First-principles data

With DFT (r2SCAN), we obtain for PbSiGe6 (I-4) (remark: without LO-TO splitting) a highest zone-center phonon of 363 cm⁻¹.
Calculations on Hg4RhNi (I4/mmm) with DFT (PBEsol) yield a density of 13.33 g/cm³, a mean distance to the nearest neighbour of 2.698 Å, a lattice constant a of 6.430 Å, a lattice constant c of 5.810 Å and a mean distance from Hg to its 4 nearest neighbours of 2.698 Å.
With DFT (r2SCAN), we obtain for ZnGa2STe2Se (P1) (+1.6% equibiaxial strain in (100), other strain components zero) a mean distance to the nearest neighbour of 2.441 Å, a shortest distance from S to its first shell of neighbours of 2.327 Å and a longest distance from S to its first shell of neighbours of 2.404 Å.
With DFT (PBEsol), we obtain for Y4In2O9 (Cm) an electron effective mass of 0.36 electron masses.
With DFT (r2SCAN), we obtain for LaRhF6 (R-3) an elastic constant C33 of 49.08 GPa, an elastic constant C44 of 24.40 GPa, a Poisson's ratio (Hill average) of 0.241, a longitudinal speed of sound in a polycrystal of 2.589 km/s, a transverse speed of sound in a polycrystal of 1.512 km/s and an elastic Debye temperature of 200.2 K.
With r2SCAN+D3(BJ), we obtain for SrAgI2Br (C2) a lowest optical phonon at the zone centre (negative if imaginary) of 11.48 cm⁻¹, a mean electronic relative permittivity of 3.979 and a long-wavelength refractive index (mean over directions) of 1.995.
With DFT (PBEsol), we obtain for Ge13C (I-4m2) (+2% biaxial strain in the (001) plane, other dimensions held) (remark: without LO-TO splitting) a highest zone-center phonon of 425 cm⁻¹.
Calculations on Hg3Ga3Sb2AsTe3 (Cm) with MACE-MPA-0 (machine-learned potential) yield a bulk modulus of 40 GPa.
Calculations on Sr2Au2ZnSi5 (Amm2) (uniaxial [100] strain of -1%) with DFT (PBEsol) yield a density of states within about 0.2 eV of the Fermi level of 0.365 states/eV per atom, an energy relative to the unstrained cell of 0.428 meV/atom and a uniaxial stress, positive in tension of -0.727 GPa.
Calculations on CaSnTe2 (P4/mmm) (-1.5% (001) biaxial strain) with r2SCAN0 (remark: doubtful) yield a computed band gap of 1.1 eV.
Calculations on BaBi2O4 (R-3m) with r2SCAN+D3(BJ) yield a lowest optical phonon at the zone centre (negative if imaginary) of 40.35 cm⁻¹.
With DFT (PBEsol), we obtain for Na2SiSeO6 (R3) (remark: without LO-TO splitting) a highest zone-center phonon of 752 cm⁻¹.
Calculations on GaSc4N5 (I4/m) with SevenNet-l3i5 (machine-learned potential) yield a shear modulus (Hill average) of 121.5 GPa, a Young's modulus (Hill average) of 304.3 GPa, an elastic constant C11 of 348.9 GPa, an elastic constant C12 of 133.9 GPa, an elastic constant C13 of 130.0 GPa and an elastic constant C33 of 355.9 GPa.
Calculations on Pt8NiPd (P4/m) (+1.6% equibiaxial strain in (001), other strain components zero) with DFT (PBEsol) (remark: without LO-TO splitting) yield a highest zone-center phonon of 190 cm⁻¹.
Calculations on Si3GeSn2 (P3m1) with MACE-MPA-0 (machine-learned potential) yield a bulk modulus of 67 GPa.
Calculations on Hf6N2O (P-31m) (at p = 2.5 GPa) with hybrid DFT (HSE06) yield a lowest optical phonon at the zone centre (negative if imaginary) of 107.4 cm⁻¹.
Calculations on TiMo2Si2C5 (R3m) with hybrid DFT (HSE06) yield a volume of 12 Å³ per atom.
With WC, we obtain for InRhPdZn (F-43m) a density of states within about 0.2 eV of the Fermi level of 0.491 states/eV per atom and a mean Fermi velocity of 5.370 10⁵ m/s.
Calculations on YSi2Ge2 (P-3m1) with DFT (r2SCAN) yield a computed band gap of 0.0 eV.
Calculations on SrTiF6 (strontium fluorotitanate) (R-3m) with DFT (r2SCAN) yield a formation energy of -3.9 eV per atom.
With DFT (PBEsol), we obtain for Hf4CB3 (Pm-3m) a Poisson's ratio (Hill average) of 0.250, a longitudinal speed of sound in a polycrystal of 5.430 km/s, a transverse speed of sound in a polycrystal of 3.136 km/s and an elastic Debye temperature of 437.8 K.
Calculations on rock-salt lead(II) selenide (Fm-3m) (+6.75% [110]/[001] shear strain) with r2SCAN+rVV10 yield a lowest optical phonon at the zone centre (negative if imaginary) of 14.16 cm⁻¹.
Calculations on CsKNaSb (P-3m1) (uniaxial [11-20] strain of -3%) with DFT (LDA) yield an energy relative to the unstrained cell of 3.145 meV/atom and a uniaxial stress, positive in tension of -0.903 GPa.
With DFT (PBEsol), we obtain for Mg2BeSe3 (Cc) a hole mass (harmonic mean over directions) of 0.502 m_e, a shear modulus (Hill average) of 22.21 GPa, a Young's modulus (Hill average) of 58.84 GPa, a Poisson's ratio (Hill average) of 0.325 and a longitudinal speed of sound in a polycrystal of 4.877 km/s.
Experiment gives CaF2 (Fm-3m) a Young's modulus of 108 GPa (polycrystal), a Poisson's ratio of 0.28 (polycrystal, hot forged), a longitudinal speed of sound of 6.696 km/s (273.1 K, Hill average of single-crystal constants) and a transverse speed of sound of 3760 m/s, or 3.76 km/s. Experiment gives CaF2 (cubic, Fm-3m) a shear modulus of 42 GPa (293 K, polycrystal average from single-crystal data). With DFT (PBEsol), we obtain for cotunnite-type calcium difluoride a shear modulus (Hill average) of 32.55 GPa, a Young's modulus (Hill average) of 85.98 GPa, a Poisson's ratio (Hill average) of 0.321, a longitudinal speed of sound in a polycrystal of 5.902 km/s and a transverse speed of sound in a polycrystal of 3.033 km/s.
Calculations on TiZr (I4/mmm) with hybrid DFT (HSE06) yield a density of states within about 0.2 eV of the Fermi level of 1.173 states/eV per atom.
With DFT (r2SCAN), we obtain for Au2HgTe2 (Pmmn) a lowest optical phonon at the zone centre (negative if imaginary) of 18.79 cm⁻¹.
Calculations on Rb4AgH5 (R-3m) with DFT (r2SCAN) yield a computed band gap of 1.4 eV.
Calculations on V3In (Pm-3n) with DFT (PBEsol) yield a volume of 15 Å³ per atom.
With r2SCAN+SOC, we obtain for Zr3Co (Cmcm) a density of states within about 0.2 eV of the Fermi level of 1.169 states/eV per atom.
With DFT (PBEsol), we obtain for FeB (iron monoboride) (Cmcm) (-1.2% (001) biaxial strain) a lowest optical phonon at the zone centre (negative if imaginary) of 242.2 cm⁻¹.
Calculations on NbO (Pm-3m) (+3% biaxial strain in the (110) plane, other dimensions held) with SevenNet-0 (machine-learned potential) yield an energy relative to the unstrained cell of 34.48 meV/atom and a mean in-plane stress, positive in tension of 13.50 GPa.